Computed values

1. Th2N2S (P-3m1), holes: r2SCAN with spin–orbit coupling (PF/τ)_max (300 K) 17 ×10¹⁰ W/(m K² s), (PF/τ)_max (600 K) 34 ×10¹⁰ W/(m K² s), (PF/τ)_max (900 K) 48 ×10¹⁰ W/(m K² s)
2. chalcopyrite MgSnAs2, conduction electrons: HSE06 with spin–orbit coupling (PF/τ)_max (300 K) 1.2 ×10¹⁰ W/(m K² s), (PF/τ)_max (600 K) 7.1 ×10¹⁰ W/(m K² s), (PF/τ)_max (900 K) 24 ×10¹⁰ W/(m K² s)
3. CuAu-ordered CuInS2 (P-4m2), holes: HSE06 with spin–orbit coupling (PF/τ)_max (300 K) 16 ×10¹⁰ W/(m K² s), (PF/τ)_max (600 K) 43 ×10¹⁰ W/(m K² s), (PF/τ)_max (900 K) 75 ×10¹⁰ W/(m K² s)
4. RuSi2 (Cmce), free holes: r2SCAN with spin–orbit coupling (remark: The undoped crystal's own electrons and holes change the coefficient by 10 μV/K or more up to 10¹⁸ per cm³ at 900 K, and the second set's often at heavier doping and lower temperature too. Those values hang on the gap, and on giving electrons and holes the same relaxation time. HSE06 gives these bands a gap of 1.13 eV) max. power factor/τ (Seebeck magnitude ≥ 100 μV/K, T = 300 K) 1.7 ×10¹⁰ W/(m K² s), max. power factor/τ (Seebeck magnitude ≥ 100 μV/K, T = 600 K) 26 ×10¹⁰ W/(m K² s)